Calculated properties

WTa [Cmmm] was studied in DFT-r2SCAN, where its mean Bader charge (Ta) equals 0.47 e and its mean Bader charge (W) equals -0.47 e.
Within DFT-r2SCAN, AlGa<sub>2</sub>ZnCa [I-4m2] is found to have a formation energy of -0.44 eV per atom.
ScGdSb [P4/nmm] was studied in r²SCAN+rVV10, where its magnetisation equals 0.070 T and its spin polarisation at Fermi level equals 42 %.
Al<sub>2</sub>CoFe<sub>2</sub>B<sub>2</sub> [Cmmm] was studied in DFT-r2SCAN, where its volume equals 9.8 Å³ per atom.
Within DFT-r2SCAN, ZnMg<sub>2</sub>Sb<sub>2</sub> [P3m1] is found to have an elastic constant (C11) of 92.3 GPa, an elastic constant (C12) of 37.0 GPa, an elastic constant (C13) of 23.8 GPa, an elastic constant (C33) of 86.7 GPa, an elastic constant (C44) of 12.7 GPa and an elastic constant (C14) of -4.5 GPa.
CaCm2H8 [Immm] was studied in DFT-r2SCAN, where its sizes of spin moments (with spin-orbit coupling, Cm) equals 6.10 μB.
Within DFT-r2SCAN, GaIrNi<sub>2</sub> [P4/mmm] is found to have an absorption of a small sphere in water (400 to 700 nm) of 15 μm²/μm³ and an absorption of a small sphere in water (700 to 1350 nm) of 4.5 μm²/μm³.
Within DFT-r2SCAN, Cu<sub>2</sub>LaCaSi<sub>2</sub> [P-3m1] is found to have a plasma frequency of 3.63 eV, a rms Fermi velocity of 5.66 ×10⁵ m/s, a resistivity times mean free path of 22.9 ×10⁻¹⁶ Ω m², a lowest plasma frequency of 1.15 eV, a highest plasma frequency of 4.37 eV and a resistivity times mean free path along best axis of 16.1 ×10⁻¹⁶ Ω m².
Within DFT-r2SCAN, La2MnCuAs2O2 [P-4m2] is found to have a states at the Fermi level per eV per atom of its element (La 5d) of 0.072, a states at the Fermi level per eV per atom of its element (La 4f) of 0.030, a states at the Fermi level per eV per atom of its element (Mn 3d) of 0.25, a states at the Fermi level per eV per atom of its element (Cu 3d) of 0.19, a states at the Fermi level per eV per atom of its element (As 4s) of 0.011 and a states at the Fermi level per eV per atom of its element (As 4p) of 0.52.
Within r²SCAN+rVV10, Tl2Ag2TiS4 [P42/mcm] is found to have a mean Bader basin volume (Tl) of 30.8 Å³, a mean Bader basin volume (Ag) of 20.8 Å³, a mean Bader basin volume (Ti) of 9.5 Å³ and a mean Bader basin volume (S) of 27.4 Å³.
Within DFT-r2SCAN, PuBiBa<sub>2</sub>O<sub>6</sub> [C2/m] is found to have a formation energy of -2.70 eV per atom.
Ga<sub>4</sub>Ba<sub>9</sub> [I4/m] was studied in DFT-r2SCAN, where its log moment slope with log volume equals 6.86 and its hydrostatic bulk modulus equals 16.4 GPa.
Within r²SCAN+rVV10, TaTlH<sub>2</sub>Cl<sub>8</sub> [P-1] is found to have an electrons per atom (filled shells, Cl 3p) of 5.3 and a band centre from the valence band top (filled shells, Cl 3p) of -1.77 eV.
Ti5Si2C3 [R-3m] was studied in DFT-r2SCAN (remark: metallic, and in good metals electrons carry most of the heat), where its electronic thermal conductivity by Wiedemann Franz at 300 K (PBEsol) equals 47 W/(m K), its bulk over shear modulus equals 1.31, its longitudinal sound speed equals 9.17 km/s, its transverse sound speed equals 5.64 km/s, its mean sound speed equals 6.23 km/s, its Debye temperature equals 802 K and its minimum lattice thermal conductivity equals 2.1 W/(m K).
Within r²SCAN+rVV10, SrCaBi [P4/nmm] is found to have a mean Bader charge (Sr) of 1.29 e, a mean Bader charge (Ca) of 1.18 e and a mean Bader charge (Bi) of -2.22 e.
In<sub>5</sub>Rh [Pmma] was studied in DFT-r2SCAN, where its elastic constant (C11) equals 116 GPa, its elastic constant (C12) equals 46.0 GPa, its elastic constant (C13) equals 54.9 GPa, its elastic constant (C22) equals 82.1 GPa, its elastic constant (C23) equals 62.2 GPa and its elastic constant (C33) equals 96.0 GPa.
Cd<sub>2</sub>PoSe [P-4m2] was studied in r²SCAN+rVV10 shifted to the HSE06 gap, where its refractive index at long wavelengths equals 2.97, its electronic permittivity equals 8.81, its refractive index at 589 nm equals 2.97, its birefringence at long wavelengths equals 0.096, its birefringence at 589 nm equals 0.003 and its onset of direct absorption at 1 per μm equals 0.57 eV.
Within DFT-r2SCAN, the 121Sb Mössbauer effect in Zr<sub>5</sub>Sb<sub>3</sub>S [P6<sub>3</sub>/mcm] is found to have an isomer shift against InSb (Sb) of 1.82 mm/s, a quadrupole coupling (Sb) of -6.51 mm/s, a field gradient Vzz (Sb) of 14.9 ×10²¹ V/m² and a field gradient's asymmetry (Sb) of 0.22.
Cs<sub>5</sub>S<sub>2</sub>I [I4/mcm] was studied in r²SCAN+rVV10, where its energy above hull equals 25 meV/atom, its cohesive energy equals 2.82 eV/atom, its density equals 4.11 g/cm³ and its formation energy with spin-orbit coupling equals -1.382 eV/atom.
KTlSe<sub>2</sub>H<sub>2</sub> [I4/m] was studied in DFT-r2SCAN, where its energy above hull equals 12 meV/atom, its cohesive energy equals 2.64 eV/atom, its density equals 4.79 g/cm³ and its formation energy with spin-orbit coupling equals -0.503 eV/atom.
Pd<sub>5</sub>YP [P4/mmm] was studied in DFT-r2SCAN, where its colour CIELAB (L*) equals 81, its colour CIELAB (a*) equals -4, its colour CIELAB (b*) equals 7 and its colour CIELAB (C*) equals 7.
Ba2BiVO6 [Cmc21] was studied in DFT-r2SCAN, where its electron mass (along c) equals 0.73 m_e, its electron mass (along a) equals 1.6 m_e and its electron mass (along b) equals 5.8 m_e.
Ta<sub>3</sub>InSe<sub>6</sub> [P6<sub>3</sub>/mcm] was studied in r²SCAN+rVV10, where its interband ε2 (3 eV) equals 9.1 and its interband ε2 (5 eV) equals 11.
diyttrium carbide [P-3m1] was studied in r²SCAN+rVV10, where its electrons outside the atoms per formula unit equals 0.10.
Within DFT-r2SCAN, Sc<sub>4</sub>YS<sub>6</sub> [Cmcm] is found to have an electrons per atom (filled shells, Y 4d) of 1.8, an electrons per atom (filled shells, Sc 3d) of 1.9, an electrons per atom (filled shells, S 3p) of 4.8 and a band centre from the Fermi level (filled shells, S 3p) of -4.92 eV.
IrNi<sub>9</sub>Ge<sub>2</sub> [P4/mmm] was studied in DFT-r2SCAN, where its formation energy equals -0.12 eV per atom.
TiZr<sub>3</sub>As<sub>2</sub>P<sub>2</sub> [P3m1] was studied in DFT-r2SCAN, where its interband ε2 (3 eV) equals 13 and its interband ε2 (5 eV) equals 9.0.
Within r²SCAN+rVV10, GaIn<sub>4</sub>Tl<sub>3</sub>I<sub>8</sub> [R-3m] is found to have an electrons per atom (filled shells, Tl 6s) of 2.0, a band centre from the valence band top (filled shells, Tl 6s) of -4.85 eV, an electrons per atom (filled shells, Tl 6p) of 1.0, an electrons per atom (filled shells, In 5s) of 1.9, a band centre from the valence band top (filled shells, In 5s) of -3.18 eV and an electrons per atom (filled shells, In 5p) of 1.0.
Rb3V2Cl9 [P63/mmc] was studied in DFT-HSE06, where its calculated band gap equals 2.34 eV.
PtRhCo [I4mm] was studied in DFT-r2SCAN, where its interband ε2 (3 eV) equals 12 and its interband ε2 (5 eV) equals 5.1.
Within r²SCAN+rVV10, BeN<sub>2</sub>H<sub>6</sub>Cl<sub>2</sub> [P2<sub>1</sub>/c] is found to have a nearest neighbours (N–H) of 1.02 Å, a nearest neighbours (Be–N) of 1.71 Å and a nearest neighbours (Be–Cl) of 2.03 Å.
Within DFT-r2SCAN, AlMn<sub>2</sub>Ag<sub>2</sub>S<sub>6</sub> [C2/m] is found to have a volume of 18.5 Å³ per atom.